Calculated properties

formula	system	method	remark	IR intensity per cell with the field normal to the surface [km/mol]
H-passivated Si(001)-2×1	band of the bend of SiH bonded to two Si (the higher in wavenumber of 2 such; one mode per cell) at the reacting site after the step H* + H* → H2(g) (with both atoms from the first of two neighbouring top atoms that aren't dimerised (SiH-H and SiH-H); each site atom also has an outer H), in-plane cell area of 2.4 nm²	rev-vdW-DF2	not checked against measurements; the product may have lower forms	0.0